First-principles data

r2SCAN meta-GGA predicts that Li replacing Zn in Se1 Zn1 (net charge -1 e) has an average Bader charge of 4 Se atoms 2.5 Å from the defect center of -0.89 e and an average Bader charge of 12 Zn atoms 4.0 Å from the defect center of 0.80 e.

r2SCAN meta-GGA predicts that Se replacing S next to an interstitial H atom in molybdenite (MoS2) (P6_3/mmc, no. 194) (2H polytype, at the measured lattice, charge -1, atom: Se with 3 Mo at 2.52 to 2.53 Å and 7 S at 3.18 to 3.24 Å, part of the defect) has a net Bader charge on Se in the ground state of -0.41 e.